Computed values

Compound, Space group, Case, Theory, Computed band gap [eV]
ZrCu2In, Fm-3m, "(110) surface, 4.5 Å film", r2SCAN+SOC, 0.00